Calculated properties

YFe4B4 [P42/n]; DFT-PBE; cell length a 6.943 Å; lattice constant c 3.816 Å
ZrAl2Ge [Pmm2]; DFT-PBE; D(E) averaged from about 0.2 eV below to about 0.2 eV above EF 0.393 states/eV per atom
HfSnSSe3 [P3m1, No. 156]; PBE+D3(BJ); VRH shear modulus G 23.58 GPa; E_Hill 58.11 GPa; c11 118.1 GPa; c12 27.62 GPa; c13 11.61 GPa
Co2NiAl3 [P-3m1, No. 164]; DFT-PBE; cell length a 4.060 Å; lattice constant c 4.972 Å; density ρ 6.024 g cm⁻³; mean nearest-neighbour (NN) spacing 2.476 Å
K6Si2O7 [P21/c], at 4 GPa; DFT-r2SCAN; longest K–X distance (X = first-shell neighbor) 2.917 Å; volumetric strain -7.038 %
ZrNiAl [P-62m, No. 189], biaxial ε∥ = -1.5%, (0001) plane; DFT-PBEsol; εzz (z normal to the (0001) plane) 2.690 %
CdB2CGe [Ima2, No. 46], at 9 GPa; DFT-PBEsol; D(E) averaged from about 0.2 eV below to about 0.2 eV above EF 0.221 states/eV per atom
Ge8Si7C [Cm, No. 8], ε_[001] = -2.4%, uniaxial; PBE+D3; D(E) averaged from about 0.4 eV below to about 0.4 eV above EF 0.082 states/eV per atom
CrGaS2I2, freestanding sheet; DFT-PBEsol; calculated band gap Eg 0.45 eV
YNi3 [Pm-3m, No. 221]; DFT-r2SCAN; bulk modulus 130 GPa
MoWSSe3 [P3m1, No. 156]; PBE+D3(BJ); cell length a 3.246 Å; lattice constant c 12.61 Å; density ρ 7.925 g cm⁻³; mean nearest-neighbour (NN) spacing 2.490 Å
Zr3Se2S4 [P-1, No. 2], biaxial ε∥ = +1%, (001) plane; optB88-vdW; directional harmonic mean hole mass ⟨1/mh*⟩⁻¹ 0.702 m0
YSi2NbO8 [I-4, No. 82], biaxial ε∥ = -3.6%, (001) plane; PBE0; calculated direct gap Eg,dir 5.371 eV
molybdenum(IV) selenide, freestanding sheet, +0.5% uniaxial strain along the shortest lattice vector; GFN1-xTB (tight binding); total energy per atom referenced to zero strain 0.188 meV/atom; uniaxial stress (tension positive) 0.364 N/m
ordered Cd0.5Zn0.5S [R3m, No. 160]; PBE+D3(BJ); volume 22.2 A^3/atom
PbCaSn2O6 [P4/mmm, No. 123], at 12 GPa; GLLB-SC; calculated direct gap Eg,dir 5.316 eV
NiPdIn2 [C2/m, No. 12]; DFT-PBEsol; enthalpy of formation -0.34 eV/atom
RbCuAlN2 [P-4m2, No. 115], biaxial ε∥ = +0.5%, (001) plane; PW91 (remark: doubtful: the run may have ended in a false, metastable or unconverged electronic or spin state); magnetic moment per atom 0.00 μB per atom
In2GaBi3 [Imm2]; PET-MAD-S 1.6 (machine-learned potential); min. optical phonon freq. at Γ (imag. as negative) 35.04 1/cm
thallium monofluoride [Fm-3m, No. 225]; DFT-PBEsol; cell length a 5.518 Å; density ρ 8.832 g cm⁻³; mean nearest-neighbour (NN) spacing 2.759 Å; vs experiment: TlF (Pbcm): density = 8.23 g/cm³ (277 K)
Zr4Al2CN [P-3m1, No. 164]; PET-OMAD-S (machine-learned potential) (remark: without LO-TO splitting); highest optical phonon frequency at Γ 587 1/cm
Sr2PbSnO6 [Fm-3m]; DFT-r2SCAN; electron effective mass 0.14 m0
Pt3PdGeSi3 [Pm, No. 6]; DFT-PBE; D(E) averaged from about 0.2 eV below to about 0.2 eV above EF 0.256 states/eV per atom
HfNb4N5 [I4/mmm, No. 139], at 3 GPa; DFT-PBE; volumetric strain -1.017 %